DFT results

amorphous InGaZnO₄ with a low mass density of 5.53 g cm⁻³, In atom (neighbours O at 2.13, 2.13, 2.16 and 2.20 Å; nearest metal Zn at 2.82 Å; 3.67 Å from the defect) with the most spin in its sphere at an O vacancy holding one H (charge 0; as H on metal; the missing O was bonded to 1 In, 2 Ga and 1 Zn; nearest metals Ga at 1.8 Å, In at 2.5 Å, Ga at 2.6 Å, Zn at 2.6 Å and Zn at 3.3 Å); LAK on r²SCAN geometries (remark: a learned potential made the glass; it may ionize in a larger cell; this form is never the stable one in HSE06); l = 0 component of the spin population in the atom's PAW augmentation sphere: 0.155 electrons; p contribution to the atom's net spin in its projector augmented-wave (PAW) sphere: 0.104 electrons; local d spin magnetization in the PAW sphere: -0.001 electrons
non-crystalline In-Zn oxide of metal composition In:Zn = 1:2, In atom (neighbours O at 2.08, 2.13, 2.14 and 2.19 Å; nearest metal Zn at 3.09 Å; 1.88 Å from the defect) at an O vacancy (charge +1; the missing O was bonded to 4 In; nearest metals In at 1.9 Å, In at 2.1 Å, In at 2.5 Å, Zn at 2.9 Å and In at 2.9 Å); HSE06 on r²SCAN geometries (remark: a learned potential made the glass; it may ionize in a larger cell; this form is never the stable one in HSE06); l = 0 component of the spin population in the atom's PAW augmentation sphere: 0.036 electrons; p contribution to the atom's net spin in its projector augmented-wave (PAW) sphere: 0.021 electrons; local d spin magnetization in the PAW sphere: 0.011 electrons
amorphous oxide with a metal composition of In:Ga:Zn = 4:1:1, In atom (neighbours O at 2.05, 2.09 and 2.14 Å; nearest metal Zn at 3.14 Å; 1.86 Å from the defect) with the most spin in its sphere at an O vacancy holding one H (charge 0; as H on metal; the missing O was bonded to 1 In and 2 Ga; nearest metals In at 1.9 Å, Zn at 2.0 Å, In at 2.4 Å, In at 2.5 Å and Ga at 3.4 Å); r2SCAN (remark: a learned potential made the glass; the structure isn't a minimum in HSE06; this form is never the stable one in HSE06); l = 0 component of the spin population in the atom's PAW augmentation sphere: 0.113 electrons; p contribution to the atom's net spin in its projector augmented-wave (PAW) sphere: 0.093 electrons; local d spin magnetization in the PAW sphere: -0.001 electrons
amorphous oxide with a metal composition of In:Ga:Zn = 1:3:2, Ga atom (neighbours O at 1.79, 1.82 and 1.84 Å; nearest metal Ga at 2.67 Å; 1.87 Å from the defect) at an O vacancy (charge +1; the missing O was bonded to 2 Ga and 1 Zn; nearest metals Ga at 1.9 Å, Ga at 1.9 Å, Zn at 2.8 Å, Ga at 3.2 Å and Ga at 3.3 Å); HSE06 on r²SCAN geometries (remark: a learned potential made the glass; this form is never the stable one in HSE06); l = 0 component of the spin population in the atom's PAW augmentation sphere: 0.035 electrons; p contribution to the atom's net spin in its projector augmented-wave (PAW) sphere: 0.081 electrons; local d spin magnetization in the PAW sphere: 0.019 electrons
amorphous Ga-Zn oxide (Ga:Zn = 1:2), Zn atom (neighbours O at 1.92, 2.00, 2.02 and 2.04 Å; nearest metal Zn at 2.74 Å; 2.19 Å from the defect) at an O vacancy (charge +1; the missing O was bonded to 1 Ga and 3 Zn; nearest metals Zn at 1.6 Å, Zn at 1.9 Å, Zn at 2.2 Å, Ga at 3.2 Å and Zn at 3.2 Å); HSE06 on r²SCAN geometries (remark: a learned potential made the glass; this form is never the stable one in HSE06); l = 0 component of the spin population in the atom's PAW augmentation sphere: 0.005 electrons; p contribution to the atom's net spin in its projector augmented-wave (PAW) sphere: 0.008 electrons; local d spin magnetization in the PAW sphere: 0.012 electrons